Calculated properties

Calculations on a bilayer of GaSe-type GaInS2 (S-In-Ga-S from the bottom) on SnS2 in AbC CaaC stacking (stacking listed bottom to top, anions in uppercase, layers strained to a common in-plane lattice constant) with DFT-LDA (remark: not checked against measurements) yield an energy relative to AbC AbbA stacking of 65.03 meV per unit cell, a vdW gap d_vdW (atomic plane to atomic plane) of 3.612 angstrom and a change in electrostatic potential from the bottom vacuum to the top vacuum of 382.0 mV.